First-principles data

hexagonal Y3PtGa3Sn2(10-10) surface in P-62m, 18.8-Å-thick slab by MACE-MPA-0 (machine-learned potential) -> surface formation energy 0.84 J m⁻²
MgPd2Ag6 in C2/m, (100) surface, 11.5 Å film by r2SCAN+rVV10 (remark: doubtful: it includes the strain energy of another functional's geometry) -> surface formation energy 1.39 J m⁻²
orthorhombic Zr2Co3Si4(110) surface in Cmce, 9.6-Å-thick slab by r²SCAN -> surface formation energy 2.33 J m⁻²
CaWO4 in I41/amd, (100) surface, 7.4 Å film by GGA-PBEsol -> surface formation energy 0.36 J m⁻²
trigonal LaAu2ZnAl2(11-20) surface in P-3m1, 8.8-Å-thick slab by DFT-LDA (remark: doubtful: it includes the strain energy of another functional's geometry) -> surface formation energy 1.23 J m⁻²
monoclinic ScNiAl4(110) surface in P21/m, 7.6-Å-thick slab by r2SCAN+rVV10 -> surface formation energy 1.90 J m⁻²